## Pb5Bi4 in No. 12, (001) facet
r²SCAN+rVV10 results
surface energy: 0.5 J m-2